DFT results

Within LDA, In5 Ni2 Zr1 (space group I4/mmm) is found to have a density of states within about 0.2 eV of the Fermi level of 0.372 states/eV per atom.
a (1 1 0)-oriented Au8 Cr1 surface (space group I4/mmm) (12.2 Å slab) was studied in HSE06, where its density of states within about 0.2 eV of the Fermi level equals 0.255 states/eV per atom, its spin polarisation near the Fermi level equals 13.39 % and its largest spin moment on one atom equals 4.090 μB.